Relaxed structures from a DFT study of these cases:
- an O vacancy with added 2 H near the interface of amorphous HfO2 on amorphous SiO2 (model 2)
- an O vacancy near the interface of amorphous HfO2 on amorphous SiO2 (model 2)

They can include metastable forms and reference structures, such as a clean host or a free molecule. Learned potentials proposed many of the starting structures, and made any amorphous part.

A periodic cell (Hf40O150Si35), relaxed in r2SCAN:
225
Lattice="11 0 0 0 11 0 0 0 24.807" pbc="T T T"
Hf 7.691 1.726 0.321
O 4.91 9.39 0.437
O 2.372 9.883 0.388
O 7.305 8.158 0.453
Hf 1.366 0.748 0.631
O 0.815 7.581 0.753
O 8.837 3.197 0.907
Hf 6.556 4.507 1.043
Hf 8.777 9.447 0.963
O 5.311 6.173 1.21
O 4.444 3.861 1.467
Hf 10.53 4.197 1.454
Hf 4.486 1.88 1.58
O 0.337 2.23 1.603
O 8.187 0.232 1.81
O 6.495 2.402 1.834
Hf 3.32 5.559 1.751
Hf 5.383 8.07 1.836
O 3.374 7.76 2.038
O 1.512 4.534 2.179
Hf 1.551 8.717 2.153
O 0.59 10.663 2.167
O 9.774 8.611 2.371
O 2.721 1.213 2.546
O 7.393 5.093 2.644
O 5.124 0.458 2.931
O 10.19 5.556 2.917
O 6.61 9.241 2.964
Hf 7.059 0.256 3.454
Hf 0.608 1.377 3.497
O 1.108 7.291 3.571
O 3.146 5.538 3.867
O 5.36 7.152 3.944
Hf 10.034 7.401 3.915
Hf 1.084 5.19 4.048
O 2.262 9.686 4.125
O 10.831 3.182 4.209
Hf 3.593 0.247 4.304
Hf 7.186 5.495 4.506
O 8.164 7.311 4.629
O 7.478 1.767 4.706
O 10.152 0.737 4.75
O 1.91 1.38 5.014
O 5.476 4.448 4.989
Hf 6.438 8.581 5.025
O 7.884 10.088 4.971
O 4.361 1.95 5.096
O 10.695 8.926 5.19
O 4.969 10.043 5.234
O 8.07 4.06 5.425
Hf 4.32 6.092 5.439
O 10.776 6.074 5.437
Hf 9.374 2.56 5.611
O 1.798 4.441 5.835
Hf 1.633 8.957 5.915
Hf 6.106 2.696 5.966
O 6.333 6.644 6.134
Hf 2.784 2.774 6.243
O 3.042 7.512 6.183
Hf 9.489 10.347 6.154
O 2.79 10.4 6.827
O 5.982 0.934 7.054
O 8.877 1.057 7.091
O 6.295 8.888 7.055
O 4.455 3.236 7.24
O 10.024 3.733 7.168
Hf 0.16 5.434 7.266
O 8.923 8.869 7.498
O 0.315 10.069 7.453
Hf 4.849 10.252 7.515
O 4.401 5.755 7.612
O 7.114 3.264 7.748
O 0.991 7.483 7.692
O 1.844 2.12 7.809
Hf 7.493 7.318 7.758
O 9.414 6.364 7.99
O 1.889 5.012 8.322
Hf 2.959 6.861 8.345
Hf 1.712 0.144 8.657
Hf 7.294 1.238 8.7
Hf 10.486 8.485 8.719
Hf 5.325 4.148 8.82
O 7.012 5.532 8.807
O 3.924 8.642 8.778
Hf 8.744 4.293 8.886
O 3.625 0.505 9.062
O 6.088 10.572 9.104
Hf 1.524 3.373 9.535
O 10.738 4.549 9.468
O 7.206 8.058 9.523
O 8.835 2.41 9.618
O 5.871 2.347 9.71
O 0.536 1.501 9.754
O 3.541 3.46 9.991
O 1.701 9.542 10.04
O 10.239 9.97 10.139
O 8.043 0.131 10.369
O 2.937 6.751 10.403
O 10.751 7.378 10.395
O 5.191 5.331 10.494
Hf 9.844 0.971 10.812
Hf 4.427 1.355 10.791
O 8.671 5.359 10.759
Hf 3.515 8.708 10.833
Hf 6.583 9.593 10.788
Hf 6.848 6.455 10.939
O 4.623 10.344 11.232
O 1.501 4.48 11.265
O 5.349 7.958 11.253
Hf 10.637 5.409 11.368
Hf 3.484 5.011 11.615
O 2.673 1.662 11.748
Hf 0.259 8.98 11.702
O 7.944 8.064 11.824
O 10.009 3.329 11.911
O 0.379 0.364 12.203
O 5.942 1.282 12.161
O 2.162 8.991 12.627
O 8.647 1.331 12.69
O 0.343 7.047 12.718
O 4.76 3.955 12.79
O 6.547 5.905 12.825
Si 1.633 1.171 12.883
O 7.238 10.133 12.881
Si 8.947 2.939 13.048
O 7.472 3.53 13.007
O 9.823 9.377 13.032
Si 7.115 0.769 13.062
O 2.759 5.99 13.241
Si 8.319 8.864 13.154
Si 6.169 4.461 13.401
O 0.326 4.909 13.709
O 1.153 2.411 13.812
Si 1.292 6.255 13.805
O 2.418 0.212 13.937
Si 2.356 9.629 14.14
O 9.672 3.072 14.497
Si 0.24 3.503 14.537
O 7.957 8.14 14.532
O 6.939 1.077 14.625
O 3.73 9.019 14.699
O 6.161 4.428 15.026
O 1.142 9.318 15.188
O 1.297 6.795 15.341
O 8.386 5.774 15.694
O 5.956 9.909 15.774
Si 6.119 0.5 15.878
Si 8.514 7.398 15.855
O 4.628 1.14 15.986
O 0.744 3.874 16.018
O 10.023 7.886 16.046
Si 4.644 8.991 16.016
Si 0.616 8.069 16.097
Si 7.198 4.767 16.207
O 5.137 7.493 16.305
O 7.75 3.41 16.894
O 2.659 2.477 17.03
O 7.612 7.805 17.147
O 6.935 0.923 17.208
Si 4.102 1.867 17.344
O 3.813 9.517 17.297
Si 1.38 3.372 17.404
O 6.398 5.502 17.407
Si 6.183 7.084 17.476
O 0.957 8.245 17.679
Si 6.85 2.431 17.814
O 5.282 2.891 17.79
O 0.181 2.598 18.193
O 1.921 4.528 18.424
O 3.949 0.815 18.563
Si 3.614 10.254 18.721
O 5.584 7.476 18.891
Si 0.853 9.058 19.096
O 10.556 10.034 19.202
O 2.097 10.065 19.181
O 7.393 2.372 19.316
O 9.614 4.327 19.544
Si 10.613 3.034 19.649
O 4.562 9.655 19.875
Si 2.083 4.416 20.047
O 8.173 10.916 20.098
Si 5.228 8.245 20.247
Si 8.189 1.496 20.398
O 9.77 1.87 20.357
O 0.841 8.116 20.418
Si 9.482 10.004 20.409
O 3.537 3.867 20.488
O 7.861 6.214 20.511
O 9.06 8.467 20.488
O 0.913 3.398 20.555
O 1.875 5.834 20.74
Si 9.088 5.194 20.814
O 6.565 8.522 21.087
O 4.294 7.296 21.15
Si 7.915 7.667 21.249
O 10.319 6.087 21.296
Si 0.75 6.804 21.367
O 5.984 4.045 21.566
O 7.521 1.867 21.827
Si 4.397 3.925 21.856
O 10.059 10.448 21.855
O 8.58 4.22 22.004
Si 7.237 3.392 22.353
O 4.204 2.451 22.564
O 3.98 5.254 22.711
Si 4.33 6.866 22.716
O 8.248 7.541 22.831
O 1.009 7.037 22.936
O 3.854 10.725 23.165
O 5.801 6.989 23.351
Si 10.028 10.692 23.44
O 3.478 8.052 23.465
Si 4.207 1.242 23.626
O 0.241 0.674 23.848
O 6.899 3.251 23.928
O 8.609 0.275 24.038
Si 7.265 7.05 24.023
Si 3.655 9.469 24.245
O 10.102 9.341 24.343
Si 1.04 6.425 24.455
O 5.492 1.191 24.642
O 7.664 5.654 24.649
O 10.94 5.236 24.669
O 3.089 1.67 24.768
O 2.502 5.81 24.802
